First-principles data

According to optB88-vdW, Hf4CN3 (#12) (ε_biax = +3% in the (001) plane) has a D(E) averaged from about 0.2 eV below to about 0.2 eV above E_F of 0.279 states/eV per atom.
At the DFT (LDA) level, HfTaGe2 (#123) shows a D(E) averaged from about 0.2 eV below to about 0.2 eV above E_F of 0.486 states/eV per atom, a mean Fermi speed of 5.109 10⁵ m/s, an arithmetic mean of the Voigt and Reuss shear moduli of 66.80 GPa, a Young's modulus E in the Hill approximation of 175.1 GPa, a single-crystal elastic constant C11 of 241.1 GPa and a single-crystal elastic constant C12 of 180.1 GPa.
At the DFT-r2SCAN level, ordered Hf0.2Ti0.8N (#87) (ε_biax = -1.5% in the (100) plane) shows a D(E) averaged from about 0.2 eV below to about 0.2 eV above E_F of 0.428 states/eV per atom, an E_strain of 9.293 meV per atom and a half-trace of the in-plane stress tensor (compression negative) of -10.05 GPa.
According to DFT-PBEsol, a two-dimensional crystal of Ta3VSe8 has a D(E) averaged from about 0.2 eV below to about 0.2 eV above E_F of 0.398 states/eV per atom and a near-E_F spin polarization of -13.91 %.